{"compound": "Langmuir–Hinshelwood step cyclo[C(C(C)(CH3))CCC(CH2)CHCH](a) + O(a) → cyclo[C(C(C)(CH3))CCC(CH)CHCH](a) + OH(a) over Ru(0001)", "method": "rev-vdW-DF2", "remark": "this method missed its lab check", "activation energy E_a (reference: reactants adsorbed separately) [eV]": 1.63}
{"compound": "the reaction IrF6* + Si* → IrF5* + SiF* on Ir(211)", "method": "r2SCAN+rVV10//rev-vdW-DF2", "remark": "the same calculation in rev-vdW-DF2 missed its lab check", "activation energy E_a (reference: reactants adsorbed separately) [eV]": 0.30}
{"compound": "reaction Rh(hfac)(CO)2* + O* → Rh(CF3C(O)CC(CF3)O)(CO)2* + OH* on Rh(211)", "system": "hfac: hexafluoroacetylacetonate", "method": "RPBE//rev-vdW-DF2", "activation energy E_a (reference: reactants adsorbed separately) [eV]": 2.67}
{"compound": "the reaction CH3C(CH2)N* + O* → CH3C(CH)N* + OH* on Mo(111)", "method": "optB88-vdW//rev-vdW-DF2", "remark": "the same calculation in rev-vdW-DF2 missed its lab check", "activation energy E_a (reference: reactants adsorbed separately) [eV]": 0.88}